DFT results

r²SCAN gives orthorhombic GdPaO₄ (space group Pmmn) an elastic shear modulus of 87 GPa and a Young's modulus of 228 GPa. r²SCAN gives trigonal BaTiN₂ (space group P3₁21) a net magnetic moment μ of 0.00 Bohr magnetons per atom.